First-principles data

RPBE//rev-vdW-DF2 run on Al(C2H5)2Cp adsorbed on Al-terminated θ-CuAl2(001) (remark: the same calculation in rev-vdW-DF2 missed its lab check) finished: formation energy (against Al(C2H5)2Cp(g)) = 0.55 eV, formation energy (against Al(s), CH4(g) and H2(g)) = 10.29 eV
DD-PBE0 run on N on O's site in amorphous InGaZnO4 of low density (4.75 g/cm³), at an O site originally bonded to Ga at 1.83 Å, Ga at 1.85 Å, Zn at 1.90 Å, Fermi level at the conduction band minimum, against ½N2 and ½O2 (remark: a learned potential made the glass; not checked against measurements, and a related check on crystals missed; a single hole may be bound too weakly; one site in one model) finished: formation energy (charge 0) = 4.74 eV
optB88-vdW//rev-vdW-DF2 run on MoO2(NH3)Cl adsorbed on the Mo/N-terminated (001) surface of β-Mo2N (remark: the same calculation in rev-vdW-DF2 missed its lab check; some starts fell apart, so it may be short-lived) finished: formation energy (against Mo(s), HCl(g), NH3(g), H2O(g) and H2(g)) = -5.19 eV
optB88-vdW//rev-vdW-DF2 run on P* on Ru(10-15) (remark: the same calculation in rev-vdW-DF2 missed its lab check) finished: formation energy (against PH3(g) and H2(g)) = -2.83 eV
rev-vdW-DF2 run on SiHN(CH3)2 adsorbed on Mo/Si-terminated tetragonal MoSi2(110) (remark: this method missed its lab check) finished: formation energy (against CH4(g), NH3(g), SiH4(g) and H2(g)) = 0.21 eV
rev-vdW-DF2 run on CHC(O)CHC adsorbed on Mo(110) (remark: this method missed its lab check) finished: formation energy (against CH4(g), H2O(g) and H2(g)) = 3.15 eV
r²SCAN+rVV10//rev-vdW-DF2 run on SiFN(CH3)2 on Si-terminated NiSi2(111) (remark: the same calculation in rev-vdW-DF2 missed its lab check) finished: formation energy (against CH4(g), NH3(g), SiH4(g), HF(g) and H2(g)) = -0.47 eV
HISS run on molecular N2 interstitial defect in amorphous GaZnO (Ga/Zn = 1/1), at the edge of a void, where it stays intact as N2 at net charge 0, neither N attached to a metal, electron chemical potential at the CBM, N2 gas reservoir (remark: a learned potential made the glass; not checked against measurements; without dispersion; one site in one model) finished: formation energy (charge 0) = 1.30 eV
optB88-vdW//rev-vdW-DF2 run on CCHCC adsorbed on W(110) (remark: the same calculation in rev-vdW-DF2 missed its lab check) finished: formation energy (against CH4(g) and H2(g)) = 3.46 eV
HSE06 run on O interstitial in amorphous In-Ga-Zn-O (In:Ga:Zn = 1:1:2), at a site where it rests at charge 0 as a peroxide ion, with O bonded to Ga at 2.14 Å, Zn at 2.16 Å, In at 2.22 Å, and O bonded to Ga at 1.91 Å, Zn at 2.10 Å, Zn at 2.11 Å, Fermi level at the conduction band minimum, against ½O2 (remark: a learned potential made the glass; not checked against measurements, and a related check on crystals missed; a single hole may be bound too weakly; one site in one model) finished: formation energy (charge -1) = 0.73 eV
RPBE//rev-vdW-DF2 run on CH3CH2CH2CH adsorbed at the Ru/Si-terminated (110) face of CsCl-type RuSi (remark: the same calculation in rev-vdW-DF2 missed its lab check) finished: formation energy (against CH4(g) and H2(g)) = 4.34 eV
HISS run on substitutional Cl at the O site in a-InGaZnO with In:Ga:Zn = 4:2:3, O site with O–In bonds of 2.10, 2.11 and 2.18 Å before defect formation, εF at the CBM, μ = ½E(Cl2) and ½E(O2) (remark: a learned potential made the glass; not checked against measurements; one site in one model; may include the glass's own relaxation; includes a lasting rearrangement of the glass) finished: formation energy (charge -1) = 3.29 eV
rev-vdW-DF2 run on CCHCHCHCCHCHC adsorbed on Rh(111) precovered with 6.0 O per nm², 1.01 nm² cell (remark: this method missed its lab check on clean surfaces; the layer rearranges into a higher form than its reference, and a lower one may exist) finished: formation energy (against CH4(g) and H2(g)) = 9.31 eV, change in adsorption energy from the clean surface (positive if weaker) = 1.90 eV
optB88-vdW//rev-vdW-DF2 run on CH2NH2 adsorbed on Si-terminated IrSi(011) (axes b < a < c) (remark: the same calculation in rev-vdW-DF2 missed its lab check) finished: formation energy (against CH4(g), NH3(g) and H2(g)) = 0.30 eV
HISS run on interstitial O in amorphous In-Ga-Zn oxide (In:Ga:Zn = 2:1:3), at a site where it rests at charge 0 as a peroxide ion, with O bonded to In at 2.16 Å, In at 2.25 Å, In at 2.29 Å, and O bonded to Zn at 2.07 Å, Zn at 2.10 Å, Fermi level at the conduction band minimum, against ½O2 (remark: a learned potential made the glass; not checked against measurements, and a related check on crystals missed; one site in one model; includes a lasting rearrangement of the glass) finished: formation energy (charge -2) = -1.42 eV
DD-PBE0 run on one N atom replacing one O atom in amorphous In-Zn oxide (In:Zn atomic ratio 5:1), O site, original bond lengths 2.07 Å (Zn) and 2.16, 2.19, 2.33 Å (In), Fermi energy at the CBM, relative to ½N2 and ½O2 (remark: a learned potential made the glass; not checked against measurements, and a related check on crystals missed; a single hole may be bound too weakly; one site in one model) finished: formation energy (charge 0) = 4.96 eV